[r2SCAN+rVV10] (110)-oriented silicon with hydrogen surface termination outside the reaction site, band of the antisymmetric Si-H stretch of SiH2 bonded to Cl and Si (one mode per cell) at the reacting site after the step SiH2Cl2(g) → SiH2Cl* + Cl* (at two bonded surface atoms (bare Si and bare Si)), in-plane cell area of 1.3 nm² (remark: not checked against measurements; this method's intensities are noisy on Si and Ge, and weak ones by twofold or more; the product may have lower forms): IR intensity per cell from the dynamic dipole normal to the surface = 0.7 km/mol
[rev-vdW-DF2] hydroxylated (101) face of α-cristobalite SiO2 with 4.9 OH nm⁻² present as single silanols, band of the scissor of CH2 bonded to two C (one mode per cell) at the reacting site after the step O-H* + Ru(EtCp)(dmpd) → O-Ru(EtCp)* + Hdmpd (dmpd = 2,4-dimethylpentadienyl), in-plane cell area of 1.6 nm² (remark: not checked against measurements; the product may have lower forms): IR intensity per cell from the dynamic dipole normal to the surface = 2.1 km/mol